DFT results

V13O16 in I-43m | r2SCAN meta-GGA | calculated band gap 0.00 eV
tetragonal Ge1 In2 S1 in I-42d | HSE06 hybrid DFT | magnetization M 0.00 μ_B/atom
tetragonal AgInS2, temperature: 600, bands: hse06, carriers: holes, doping: 19 | AMSET without the carriers' screening of phonons (r2SCAN's bands fitted to HSE06's, with spin-orbit coupling) | hole mobility at 600 K (AMSET) 10 cm² V⁻¹ s⁻¹ | AMSET hole mobility along the second-best axis at 600 K 9 cm² V⁻¹ s⁻¹ | relative contribution of polar optical phonons to hole scattering in the pure crystal at 600 K 87 % | hole POP scattering rate at 600 K (undoped crystal) 155.0 per ps | AMSET-calculated mobility at 600 K for a hole concentration of 10¹⁹ cm⁻³ 8 cm² V⁻¹ s⁻¹ | AMSET electrical conductivity at 600 K for a hole concentration of 10¹⁹ cm⁻³ 13 S/cm
monoclinic S1 Te2 Zn3 in Cc | r2SCANh | magnetization M 0.00 μ_B/atom
SrGa2As2O in R3m | r2SCANh | static dielectric constant ε0 12.3
Li2Ni3TiO8 in P212121 | r2SCAN+U | volume per atom 9.6 Å³ per atom
monoclinic Hf2 N6 Nb1 Ti3(10-1) in C2/m | r2SCAN meta-GGA | work function 2.53 eV
rhombohedral C3 Ga1 In1 Ti4 Zr1 in R3m | r2SCAN meta-GGA | ΔHf -0.85 eV per atom
Hf4C2NCl2 in P-3m1 | r2SCAN+D4, with independent particles | film extinction coefficient at 193 nm 1.19 | film refractive index at 193 nm 2.49
CdI2-type SiS2, carriers: electrons | a thermal average over PBEsol's bands (fitted to HSE06's) | conduction-band conductivity mass m*σ based on HSE06 band energies 0.372 m₀
Ti2FeRu in Fm-3m | revTPSS | magnetization M 0.00 μ_B/atom
hexagonal S1 V1(21-30) in P6_3/mmc | r2SCAN meta-GGA | surface energy γ 1.43 J m⁻²